Simulation summary

According to PBEsol, Ge1 Ir1 Mn1 Mo1 (space group Imm2, No. 44) (remark: doubtful) has a calculated electronic band gap of 0.0 eV.
According to AM05, Ge1 Hf1 Se4 (space group I4$_{1}$/a, No. 88) (remark: doubtful: it includes the strain energy of another functional's geometry) has a formation energy from the elements of -0.6 eV per atom.
At the HSE06 level, ordered Ge$_{2.5}$Si$_{0.5}$N$_{4}$ (space group F$\bar{4}$3m, No. 216) ((111) biaxial strain, ε = +0.75%) shows a calculated electronic band gap of 3.2 eV.
According to SG4, ordered MoGe$_{0.5}$Si$_{1.5}$ (space group C2, No. 5) (same cell size and shape as Ti$_{2}$GeSi$_{3}$) has a density of states within about 0.2 eV of the Fermi energy of 0.141 states/eV per atom.
According to r2SCAN+rVV10, Hf1 S1 Te1 (space group P$\bar{3}$m1, No. 164) has a unit-cell parameter a of 3.770 Å, a lattice constant c of 12.79 Å, a ρ$_{calc}$ of 7.136 g/cm³ and an average nearest-neighbor distance of 2.712 Å.
At the PBEsol level, InScAl6N8 (space group P3m1) (remark: without LO-TO splitting) shows a top zone-centre optical mode of 833 cm^-1.
At the PET-OMAD-S (machine-learned potential) level, Al5 B3 Zr4 (space group P$\bar{6}$m2, No. 187) (remark: doubtful: the cell and its end members may not have kept one structure) shows an E$_{mix}$ (ref. ZrB$_{2}$ and ZrAl$_{2}$, both P6/mmm) of 294.2 meV/atom.
According to r2SCAN, GaPbIO6 (space group P312) (-0.5% biaxial strain in the (0001) plane) (remark: without LO-TO splitting) has a top zone-centre optical mode of 698 cm^-1.
According to r2SCAN, Z-phase TaCrN (space group P4/nmm, No. 129) ((001) biaxial strain, ε = -1.5%) has an average volume per atom of 11 Å³ per atom.
According to PET-MAD-S 1.6 (machine-learned potential), TaWInC (space group P-6m2) has an average volume per atom of 15 Å³ per atom.
At the PBEsol level, Li4Mg3ZnAs4 (space group P-43m) (remark: doubtful) shows a mean electronic dielectric constant ε$_{∞}$ of 8.990, a directionally averaged lattice thermal conductivity κ$_{L}$ at 300 K of 5.318 W/(m·K), an average κ$_{L}$ at 300 K (isotopically pure) of 5.426 W/(m·K) and an isotropically averaged refractive index n(λ → ∞) of 2.998.
According to HSE12s, MgCN2 (space group R-3m) (-1% biaxial strain in the (11-20) plane) has a calculated smallest direct gap of 5.912 eV.
At the PET-MAD-S 1.6 (machine-learned potential) level, Al2 In1 N3 (space group P$\bar{3}$m1, No. 164) (under 6 GPa) shows a directionally averaged lattice thermal conductivity κ$_{L}$ at 300 K of 14.44 W/(m·K), a basal-plane (⊥ c) lattice thermal conductivity at T = 300 K of 14.84 W/(m·K), a lattice thermal conductivity in the c direction at 300 K of 13.64 W/(m·K) and an average κ$_{L}$ at 300 K (isotopically pure) of 14.46 W/(m·K).
According to LDA, As1 Ga2 In1 N2 (space group Imm2, No. 44) ((001) biaxial strain, ε = +1.5%) has an average volume per atom of 16 Å³ per atom.
At the PBEsol level, Cl2 H1 Na3 (space group P$\bar{3}$m1, No. 164) shows an average volume per atom of 20 Å³ per atom.
According to LDA, Cu2AgAl3O6 (space group C2/m) (remark: doubtful) has a hole effective mass (harmonic mean over directions) of 1.408 mₑ.